{"formula": "P at the Σ3 symmetric tilt boundary with (111) boundary plane and [1-10] tilt axis in fcc Rh", "case": "lowest-energy interstitial site, one solute atom per 0.75 nm²", "xc": "DFT (r2SCAN)", "remark": "this method missed its lab check", "energy of the segregated solute minus that of the solute on a substitutional site in bulk Rh [eV]": 1.02}